DFT results

When the band of the rock of SiH3 bonded to Si (one mode per cell) at the reacting site after the step Si2H6(g) → Si2H5* + H* (at the two atoms of one dimer (bare Si and bare C)) on clean (2 × 1) Si(001) surface (lateral cell size 2.4 nm²) is calculated with DFT (PBEsol) (remark: not checked against measurements; the product may have lower forms; rough, from few k-points), the integrated IR absorption intensity per cell, summed over both in-plane polarisations is 12 km/mol. We ran HSE06 on r2SCAN geometries on atomic Ge incorporated interstitially in silicon-rich a-SiN:H ([H] = 13 at.%) (averaged over the lowest-energy site in each cell) (remark: not checked against measurements; the glass is a bond-switching model; a charge between them is left out, as it didn't stay on the guest; inside a band) and found that its E(+4/+2) - E_VBM is -0.26 eV. We ran DFT (r2SCAN) on an O atom (bonded to 3 Ga; 2.79 Å from the defect) (the lower in coupling of 2 such) at an O vacancy with two H 3.4 and 5.8 Å away (charge +2; as one H on metal and a hydroxyl; the missing O was bonded to 2 Ga and 1 Zn; the metals nearest to the vacant site are Ga at 1.7 Å, Ga at 2.0 Å, Zn at 2.2 Å, Ga at 3.3 Å and Zn at 3.4 Å) in amorphous GaZnO_x (Ga/Zn = 2/1) (remark: such values missed their lab check; a learned potential made the glass; includes a lasting rearrangement of the glass) and found that its ¹⁷O quadrupole coupling constant (C_Q) is 5.51 MHz and its quadrupole asymmetry parameter η is 0.78. We ran r2SCAN with a full core hole on an O atom (neighbours Ga at 1.93 Å (which has 5 O), Ga at 1.96 Å (4 O), In at 2.10 Å (6 O), In at 2.28 Å (6 O); 3.58 Å from the defect) at an O vacancy (charge +2; the missing O was bonded to 3 Ga; nearest metals Ga at 1.6 Å, Ga at 2.4 Å, Ga at 3.1 Å, In at 3.3 Å and Ga at 3.6 Å) in amorphous In-Ga oxide (In:Ga = 1:5) (remark: such values missed their lab check; a learned potential made the glass; includes a lasting rearrangement of the glass) and found that its change in oxygen K-edge X-ray absorption onset energy from that of the same atom without the defect is 0.04 eV and its change in oxygen K-edge X-ray absorption centroid energy from that of the same atom without the defect is -0.15 eV. We ran rev-vdW-DF2 on an ordered monolayer of the phosphonic acid C12H27O3P (R-PO(OH)2 → RPO3H* + ½ H2, R = dodecyl) on bare Pt(111) surface (4.28 molecules per square nanometre, with 2 in the computational cell) (remark: this kind of calculation missed its lab check; such tilts were far too large) and found that its average angle between the molecular tails and the surface normal is 43 deg. We ran r2SCAN+rVV10 on the band of the bend of OH bonded to Sn (mixed with the Si-O stretch of OH bonded to Si; motion of the slab's own bonds; the higher in wavenumber of 2 such; one mode per cell) at the reacting site before the step Sn-O-H* + HfCl4 → Sn-O-HfCl3* + HCl (earlier: SnCl4 binds at O-H and loses Cl as HCl, then H2O replaces the grafted group's Cl with OH, releasing HCl (three times)) on (101) surface of α-cristobalite SiO₂ with 4.9 Q³ silanols/nm² (lateral cell size 1.6 nm²) (remark: such values missed their lab check in r2SCAN+rVV10) and found that its vibrational frequency in the harmonic approximation is 992 cm^-1. We ran PBEsol on HSE06 geometries on a defect pair of N at the O position and Sc at the Hf position in monoclinic HfO₂ (-1 charge state, spin-1/2, at the O site with 4 Hf neighbors at an average distance of 2.20 Å, near-C1 symmetry) (remark: this charge is never the stable one) and found that its sum of Hf atomic spin populations is 0.00 electrons, its sum of N atomic spin populations is 0.70 electrons, its sum of O atomic spin populations is 0.27 electrons and its sum of Sc atomic spin populations is 0.03 electrons. When atomic F adsorbed on Si-terminated Mo3Si(110) precovered with 14.8 F per nm² (1.35 nm² cell) is calculated with optB88-vdW//rev-vdW-DF2 (remark: the same calculation in rev-vdW-DF2 missed its lab check on clean surfaces; the surface itself rearranges; the layer has a lower arrangement that the search missed; may include a further rebuilding of the surface), the ΔE_ads (negative for stable adsorption) is -4.68 eV. We ran HSE06 on r2SCAN geometries on a Ga atom (neighbours O at 1.80, 1.83 and 2.02 Å; H at 1.55 Å; nearest metal In at 2.99 Å; 1.55 Å from the defect) at an O vacancy holding two H (charge 0; as two H on metals; the missing O was bonded to 2 Ga; nearest metals Ga at 1.7 Å, Ga at 1.9 Å, Ga at 2.6 Å, In at 3.4 Å and In at 3.5 Å) in amorphous InGaO_x (In/Ga = 1/2) (remark: such values missed their lab check; a learned potential made the glass; includes a lasting rearrangement of the glass) and found that its ⁷¹Ga quadrupole coupling constant (C_Q) is 38.8 MHz and its quadrupole asymmetry parameter η is 0.59. When an O atom (bonded to 2 Ga and 1 Zn; 1.67 Å from the defect) at interstitial H (charge +1; as a hydroxyl; nearest metals Ga at 2.4 Å, Ga at 2.5 Å, Ga at 2.6 Å, In at 2.8 Å and Zn at 2.8 Å) in amorphous indium gallium zinc oxide with an atomic ratio of In:Ga:Zn = 2:3:1 is calculated with DFT (r2SCAN) (remark: such values missed their lab check; a learned potential made the glass), the ¹⁷O quadrupole coupling constant (C_Q) is -4.73 MHz and the quadrupole asymmetry parameter η is 0.41. We ran hybrid DFT (HSE06) on a Si vacancy near the SiO₂/relaxed Si₀.₂₅Ge₀.₇₅(001) interface (1.0 Å into the Si0.25Ge0.75 from interface 1, at a site bonded to 1 Ge + 1 O + 2 Si, Fermi level at the VBM of Si0.25Ge0.75, against Si) (remark: one site in one model; a nearby site is lower; a lower state of another sort isn't counted; includes a wider rearrangement of the stack; its rebonding leaves an atom further out short of a bond; not checked against measurements) and found that its defect formation energy in charge state 0 is 2.53 eV. When interstitial Co in amorphous SrTiO₃ (EF = (E_VBM + E_CBM)/2) is calculated with DFT (r2SCAN) (remark: not checked against measurements; a learned potential made the glass), the lowest-energy charge state is 2 e. We ran HSE06 (partly with r2SCAN force constants) + T-matrix and Boltzmann transport on interstitial Ni in zinc-blende AlP (F-43m) (neutral) (remark: the same calculation in r2SCAN missed its lab check; rough, as an atom is too loosely held to be harmonic) and found that its concentration of defects at which the phonon thermal conductivity at room temperature falls by 10% is 1.1e+19 cm^-3 and its concentration of defects at which the phonon thermal conductivity at room temperature falls by 50% is 1.8e+20 cm^-3. When adsorbed NO on Ru(0001) with preadsorbed CO at 9.8 per nm² (simulation cell of 1.02 nm² in the surface plane) is calculated with RPBE//rev-vdW-DF2 (remark: the same calculation in rev-vdW-DF2 missed its lab check on clean surfaces), the ΔE_ads (negative for stable adsorption) is -1.57 eV and the weakening of adsorption relative to the clean surface (positive if weaker) is 0.61 eV. We ran hybrid DFT (HSE06) on a defect pair of Mn at the Ga position and H in an interstitial position in wurtzite GaN (charge +1, spin 2, about Cs symmetry, nucleus: Ga with 4 N at 1.91 to 1.99 Å and 1 Mn at 2.72 Å, 2.72 Å from the atom with the most spin, mean of 2 alike) and found that its CQ(⁶⁹Ga) is -20.7 MHz, its η is 0.86, its atomic spin population (Voronoi partitioning) is 0.005 electrons, its site-projected net spin of s character (PAW sphere) is 0.001 electrons and its atomic d spin population ρd (PAW sphere) is 0.004 electrons. When zincblende Al₀.₆₇Sc₀.₃₃N with 4.17% of the anion sites occupied by As (fully relaxed, single Al₃₂Sc₁₆N₄₆As₂ SQS) is calculated with DFT (r2SCAN) (remark: not checked against measurements), the E − Ewz is 102.7 meV per formula unit.